DFT results

HgAl2Po4 [I-4]; PET-MAD-S 1.6+D3(BJ) (machine-learned potential) (remark: without LO-TO splitting); top zone-centre optical mode 312 cm^-1